First-principles data

| Compound | Symmetry | Case | Method | Remark | Formation enthalpy [eV] |
|---|---|---|---|---|---|
| Ba2MgZn3Ga4 | P-4m2 | neutral Ga vacancy (site 1 of 3), 30-atom cell, from the pure elements | r²SCAN | - | 0.95 |
| SrN6 | Fddd, #70 | neutral O interstitial, 56-atom cell, N-rich growth conditions | vdW-DF-cx | doubtful: it includes the strain energy of another functional's geometry | 0.62 |